Computed values

(001) SrTiO$_3$/SrZrO$_3$ perovskite SL, 3/1 layers, relaxed at zero stress, Pc, referred to pseudocubic axes, a ≤ b, uniform domain at 0 K, clamped | DFT-PBEsol (remark: the same calculation in r2SCAN+rVV10 missed its lab check; the cell is polar, so this may be a frozen ferroelectric's response; omits the quantum motion that keeps real SrTiO3 non-polar) | mean static permittivity 91.7 | static permittivity normal to the layers 101 | static permittivity along a 87.2 | static permittivity along b 87.2 | static permittivity along c 101
Ti$_2$CN (#141), Mg diffusion by exchange with a vacancy, alloy with ordered site occupancy, diffusing atom at a Ti lattice site, forming a pair with a missing Ti atom | DFT-r2SCAN | Bader charge of Mg (in the lowest state) 1.71 e | magnetic moment of Mg (in the lowest state) 0 μB | relaxation volume (in the lowest state) -0.5 Å³ | shortest Mg-N distance (in the lowest state) 2.15 Å | shortest Mg-C distance (in the lowest state) 2.18 Å
bixbyite In$_2$O$_3$, Mo dopant on an In site, In site of C2 symmetry, charge state +2, 1 unpaired electrons | DFT-r2SCAN | on-site force constant of Mo (softest direction) 28.1 eV/Å² | on-site force constant of Mo (intermediate direction) 31.2 eV/Å² | on-site force constant of Mo (stiffest direction) 33.8 eV/Å²
zinc segregated at the Ru(0001)∥O-terminated α-quartz SiO$_2$(0001) coincidence interface, substitutional at the most loosely packed Ru site, 0.82 nm² per solute, 13:4 supercell matching, rotation 13.9°, in-plane strain in SiO$_2$ of -0.9% and -0.9% | DFT-r2SCAN (remark: not checked against measurements; an idealized interface, with no sites tried inside the SiO2; may depend strongly on the coverage) | segregation energy from a substitutional site in bulk Ru (negative if bound) -1.14 eV
beta-Si$_3$N$_4$ (#176), Pd dopant on a Si site, charge +1, spin 1/2, about Cs symmetry, nucleus: Si with 4 N at 1.72 to 1.73 Å, 3.15 Å from the atom with the most spin, mean of 2 alike | r2SCAN on HSE06 geometries | net spin on the atom (in its Voronoi cell) 0.005 electrons
RuSi (#221), Cd dopant on a Si site | RPBE on r2SCAN geometries (remark: not checked against measurements; may not be converged with the cell's size) | solution energy (against bulk Cd and bulk Si) 2.16 eV
tetragonal PbZr$_{0.5}$Ti$_{0.5}$O$_3$(001) film (space group P4mm) between two short-circuited LaO-terminated LaNiO$_3$(001) electrodes, 17 cation planes thick, ending in (Zr,Ti)O2, ordered alloy, cubic perovskite LaNiO3 strained to fit the film, abrupt single-domain model, planes counted from the interface that the polarization points away from | r2SCAN+rVV10 (remark: not checked against measurements; the electrode is strained by up to 5.1%) | density of states at the Fermi level in cation plane 13 0.00033 per eV per cation | density of states at the Fermi level in cation plane 14 0.00044 per eV per cation | density of states at the Fermi level in cation plane 15 0.016 per eV per cation | density of states at the Fermi level in cation plane 16 0.0043 per eV per cation | density of states at the Fermi level in cation plane 17 0.17 per eV per cation
bare Si(111), with adatoms and rest atoms (2×2), F atom (bonded to Si of the surface) of reacted HF (split into F (on Si) and H (on Si)), coverage 0.65 per nm² | r2SCAN+rVV10 (remark: the real surface's full reconstruction is left out; other products may be lower) | bond length F-Si (to the surface) 1.60 Å | height above the adsorbate-free surface's top heavy atom 1.8 Å
bare wurtzite ZnO(10-10), reaction H2 → H* + H* (dissociative adsorption), slab area 1.34 nm² per cell | RPBE//r2SCAN+rVV10 (remark: not checked against measurements; a product with both H on O may be much lower) | reaction energy (from the separated reactants to the product) -0.22 eV
ZrSiO4 (I41/amd), La on Zr's site, charge -1, atom: Zr with 8 O at 2.12 to 2.39 Å, 3.7 Å from the defect | r2SCAN ΔSCF (remark: such values missed their lab check, which had only other elements) | core-level Zr 3d binding-energy shift (relative to the perfect crystal) -0.28 eV | initial-state part of the Zr 3d shift (relative to the perfect crystal) -0.29 eV | final-state (screening) part of the Zr 3d shift (relative to the perfect crystal) 0.01 eV
intermediate 3 for the H$_3$PO$_4$-mediated scission of the Si–O bond in SiF$_3$–OSiH$_3$ (model cluster for SiO$_2$) in water, 2 further explicit waters, etchant at 1 mol/L, associative path; at this point: adduct | ωB97M-V/SMD//B3LYP-D4 | Si-O Wiberg bond order (bond to the leaving group) 0.41 | intrinsic atomic orbital charge on the central Si 1.97 e | intrinsic atomic orbital charge on the leaving O -0.84 e
C (#227), O substitutional, total magnetic moment 0 μB for q = 0 and 1 μB for q = -1 | DD-r2SCAN (remark: the spin is unsure; may be a broken-symmetry spin state; such values missed their lab check) | relaxation energy (charge 0, from the geometry of charge -1) 0.23 eV | Huang Rhys factor (charge 0, from the geometry of charge -1) 3.3 | effective phonon energy (charge 0, along the 0/-1 configuration coordinate) 70 meV | relaxation energy (charge -1, from the geometry of charge 0) 0.16 eV | Huang Rhys factor (charge -1, from the geometry of charge 0) 2.6 | effective phonon energy (charge -1, along the 0/-1 configuration coordinate) 62 meV
adsorbed NH$_3$ → adsorbed NH$_2$ + adsorbed H on Ru(10-15) bearing 2.4 Me-amd ligands per nm², 1.69 nm² cell, Me-amd: N,N'-dimethylacetamidinate | RPBE//rev-vdW-DF2 (remark: not checked against measurements) | reaction energy (each species adsorbed separately) -0.12 eV
non-crystalline In–Ga–Zn oxide with [In]:[Ga]:[Zn] = 3:1:1, In atom (bonded to 4 O; to 5 O without the defect; 3.67 Å from the defect) at interstitial H (charge +1; as a hydroxyl; nearest metals Ga at 2.4 Å, Zn at 2.4 Å, Zn at 2.7 Å, In at 3.0 Å and In at 3.2 Å) | HSE06 on r2SCAN geometries (remark: such values missed their lab check, which had only other elements; a learned potential made the glass) | quadrupole coupling C_Q of ¹¹⁵In 402 MHz
α-cristobalite SiO2(101) with 4.9 single silanols per nm², band of the Si-O stretch of O bonded to Hf and Si (mixed with the Hf-O stretch of O bonded to Hf and Si; one mode per cell) at the reacting site before the step O-HfCl3* + glycol → O-HfCl2(OCH2CH2OH)* + HCl (earlier: HfCl4 binds at O-H and loses Cl as HCl), 1.6 nm² cell | r2SCAN+rVV10 | mean length of the stretching bonds 1.620 Å | Cartesian force constant between the bond's two atoms (along the bond) 23.5 eV/Å² | share of the named motion in the band 52 %
α-Al$_2$O$_3$ (#167), Os dopant on an Al site, charge 0, spin 1/2, about C3 symmetry, nucleus: Al with 6 O at 1.84 to 2.03 Å, 2.69 Å from the atom with the most spin | DD-PBE0 on HSE06 geometries (remark: the isotropic part lacks core polarization) | isotropic ²⁷Al hyperfine coupling a -2.66 MHz | axial ²⁷Al hyperfine coupling b (A∥ = a + 2b) 0.74 MHz
amorphous indium-gallium oxide (1:5 In:Ga), O atom (bonded to 2 In and 1 Ga; 3.85 Å from the defect) at an O vacancy (charge 0; the missing O was bonded to 2 In and 2 Ga; nearest metals Ga at 1.0 Å, Ga at 2.2 Å, In at 2.2 Å, In at 2.8 Å and Ga at 3.2 Å) | LAK on r2SCAN geometries (remark: such values missed their lab check; a learned potential made the glass) | quadrupole coupling C_Q of ¹⁷O 3.85 MHz
gaseous Ti(OMe)4(AsH3), name: (arsine)tetramethoxotitanium | ωB97M-V//ωB97X-D3(BJ) (remark: not checked against measurements) | vertical ionization energy 9.64 eV | adiabatic ionization energy (the cation is in loosely held pieces) 7.17 eV | adiabatic electron affinity (the anion is in loosely held pieces) 0.64 eV | anion vertical detachment energy (the anion is in loosely held pieces) 1.52 eV
zincblende GaAs (#216), Te dopant on an As site adjacent to a missing As atom, charge +2, atom: As with 4 Ga at 2.40 to 2.49 Å, 4.0 Å from the defect | HSE06 ΔSCF on r2SCAN geometries (remark: such values missed their lab check; one k-point can split like atoms by about 0.3 eV) | core-level As 3d binding-energy shift (relative to the perfect crystal) 0.64 eV
reaction Hf(CH3)2(Cp)* → Hf(CH3)(Cp)* + CH3* on Hf/N-terminated HfN(100) | r2SCAN+rVV10//rev-vdW-DF2 (remark: this method puts whole depositions too far uphill) | reaction energy (each species adsorbed separately) 0.11 eV
polar orthorhombic HfO$_2$ (#29), C dopant on an O site adjacent to a missing O atom, charge +3, spin 1/2, on the O site with 3 Hf at a mean 2.10 Å and the O site with 4 Hf at a mean 2.18 Å, about C1 symmetry, nucleus: Hf with 5 O at 2.05 to 2.13 Å and 1 C at 2.20 Å, 2.2 Å from the atom with the most spin | r2SCAN on HSE06 geometries (remark: the electron may be partly the host's own) | net spin on the atom (in its Voronoi cell) 0.056 electrons
NH$_2$NH adsorbed on N(CH$_3$)$_2$-precovered Mo(321) with 3.6 N(CH$_3$)$_2$ per nm², cell cross-section 1.11 nm^2 | rev-vdW-DF2 (remark: this method missed its lab check on clean surfaces) | formation energy (against NH3(g) and H2(g)) 0.10 eV | change in adsorption energy from the clean surface (positive if weaker) 0.45 eV
monoclinic ZrO$_2$ (#14), N dopant on an O site adjacent to a N dopant on an O site, charge +2, spin 1, on the O site with 3 Zr at a mean 2.09 Å and the O site with 3 Zr at a mean 2.09 Å, about C1 symmetry, nucleus: Zr with 6 O at 2.07 to 2.26 Å and 1 N at 2.28 Å, 2.28 Å from the atom with the most spin | PBEsol on HSE06 geometries (remark: the ground state is unsure; the isotropic part lacks core polarization) | axial ⁹¹Zr hyperfine coupling b (A∥ = a + 2b) -4.24 MHz
halite-type GaN with iron replacing 8.33% of the host cations, zero stress, one Ga$_{44}$Fe$_4$N$_{48}$ special quasirandom structure (SQS) | DFT (LDA) (remark: not checked against measurements; an electronic state is unsure) | lattice constant a 4.170 Å